Formula	Case	Functional	Remark	Onset of the O K-edge absorption (where the cross-section reaches 0.25 Mb) [eV]	Centroid of the O K-edge absorption (over 528 to 548 eV) [eV]	Peak energy of the O K-edge absorption (the only peak) [eV]
amorphous InGaZnO4 cooled from the melt at 3 K/ps	mean spectrum of 32 random O atoms, pristine structure, 1 eV smearing, energy scale set by matching the ZnO peak to experiment	LAK with a full core hole on r2SCAN geometries	such values missed their lab check; a learned potential made the glass	532.07	538.48	534.3